DFT results

According to ωB97M-V//PBE0-D3(BJ), the gas-phase reaction Al(N(CH3)2)2(EtCp) → AlH(N(CH3)2)(EtCp) + CH3NCH2 (remark: not checked against measurements) has a reaction enthalpy at 298 K of 150.5 kJ/mol. At the RPBE level, Hf–Al vacancy pair in AlHf [Cmcm, no. 63] (remark: the same calculation in r2SCAN missed its lab check on diffusion in compounds; a lower path may exist) shows an a-axis diffusion barrier of 0.73 eV, a diffusion activation energy Q along the a axis, defect formation plus migration, stoichiometric composition at 300 °C of 4.87 eV, a migration barrier along b of 2.17 eV, a Q_b (formation plus migration), stoichiometric composition at 300 °C of 6.31 eV, a migration energy along the c axis of 0.84 eV and an activation enthalpy for diffusion parallel to c, ΔH_f + ΔH_m, at stoichiometry and 300 °C of 4.98 eV. At the PBE0-D3(BJ)//ωB97X-D3(BJ) level, dissociative electron ionisation of an isolated WO₂S molecule into WO₂⁺, atomic sulfur and 2 outgoing electrons (remark: not checked against measurements) shows a thermochemical threshold at 0 K of 13.21 eV. According to r²SCAN+rVV10//rev-vdW-DF2, tetragonal Mo₂B (remark: not checked against measurements) has a ΔH_f(298 K), harmonic approximation of -0.347 eV atom⁻¹.